hybrid DFT (HSE06) run on Al1 N1, carbon–vacancy defect pair (C_N–Va_Al) (remark: C_N–v_Al(+5) can rearrange into a lower defect; C_N–v_Al(+5) may not be converged; C_N–v_Al can rearrange into a lower defect; C_N(+5) may not be converged; v_Al can rearrange into a lower defect) finished: binding energy (positive if they attract) (Fermi level at the valence band's top) = 6.71 eV
r2SCAN with HSE06 band edges run on LiZn(CO3)(OH) (Pmn21), oxygen interstitial finished: unpaired electrons (charge +1) = 1, unpaired electrons (charge 0) = 0.00, unpaired electrons (charge -1) = 1, unpaired electrons (charge -2) = 0.00